First-principles data

## Cu2ZnSnO4 (space group P4mm), at 3 GPa
r2SCAN meta-GGA results
average DOS within approximately ±0.2 eV of the Fermi level: 0.266 states/eV per atom

## YReIr₂Si₂ (space group Cmmm, No. 65)
SCAN results
remark: doubtful
average DOS within approximately ±0.2 eV of the Fermi level: 0.684 states/eV per atom

## CdZn₃SeTe₃ (space group P4/mmm, No. 123)
DFT-LDA results
average DOS within approximately ±0.2 eV of the Fermi level: 0.476 states/eV per atom

## Cr₂ZrCN₂ (space group I4mm, No. 107)
r2SCAN meta-GGA results
average DOS within approximately ±0.2 eV of the Fermi level: 0.385 states/eV per atom
electron spin polarization in an energy window around EF: 65.57 %
highest spin moment of any atom: 2.847 μB

## PtCu2Al2 (space group R3m)
DFT (PBE) results
average DOS within approximately ±0.2 eV of the Fermi level: 0.396 states/eV per atom
intraband plasma frequency ωp (isotropic average): 6.148 eV
ab-plane unscreened plasma frequency: 6.594 eV
direction-averaged resistivity scaling figure of merit (ρ0λ): 9.972 10⁻¹⁶ Ω m²
in-plane ρ0 × λ (⊥ c): 8.272 10⁻¹⁶ Ω m²
ρ0λ along c: 16.93 10⁻¹⁶ Ω m²

## A15 V₃Co, biaxial ε∥ = +1.6%, (001) plane
WC results
remark: doubtful
average DOS within approximately ±0.2 eV of the Fermi level: 0.784 states/eV per atom

## NbPtS4 (space group C2/m), at 1 GPa
r2SCAN+rVV10 results
average DOS within approximately ±0.2 eV of the Fermi level: 0.594 states/eV per atom

## YRh₂Si₂ (space group I4/mmm, No. 139)
revTPSS results
average DOS within approximately ±0.2 eV of the Fermi level: 0.408 states/eV per atom

## LuNi₅ (space group P6/mmm, No. 191), biaxial ε∥ = -1.2%, (112̄0) plane
DFT (PBEsol) results
average DOS within approximately ±0.2 eV of the Fermi level: 1.062 states/eV per atom
electron spin polarization in an energy window around EF: -14.89 %
highest spin moment of any atom: 0.301 μB
E(ε) − E(0): 3.912 meV atom⁻¹
mean in-plane stress (negative in compression): -3.954 GPa

## LiO₈ (space group C2/m, No. 12), biaxial ε∥ = +1%, (001) plane
DFT-LDA results
average DOS within approximately ±0.2 eV of the Fermi level: 0.369 states/eV per atom

## IrCoAl₄ (space group Cmmm, No. 65), -0.75% strain applied along the [100] axis
DFT (PBE) results
average DOS within approximately ±0.2 eV of the Fermi level: 0.423 states/eV per atom

## AlGa (space group P4/mmm), at 6 GPa
DFT (PBE) results
remark: doubtful
average DOS within approximately ±0.2 eV of the Fermi level: 0.358 states/eV per atom

## HfV2N3 (space group P-3m1), on the lattice of HfZr2N3
r2SCAN meta-GGA results
average DOS within approximately ±0.2 eV of the Fermi level: 0.371 states/eV per atom
electron spin polarization in an energy window around EF: 29.57 %
highest spin moment of any atom: 0.606 μB

## SnBi (space group Cmce, No. 64), -0.75% strain applied along the [010] axis
DFT (PBE) results
average DOS within approximately ±0.2 eV of the Fermi level: 0.551 states/eV per atom
E(ε) − E(0): 0.324 meV atom⁻¹
uniaxial stress σ (positive in tension): -0.464 GPa

## LiPt6Zn (space group P4/mmm)
r2SCAN meta-GGA results
average DOS within approximately ±0.2 eV of the Fermi level: 0.670 states/eV per atom

## PbHgSSe (space group Pmm2, No. 25)
AM05 results
remark: doubtful
average DOS within approximately ±0.2 eV of the Fermi level: 0.062 states/eV per atom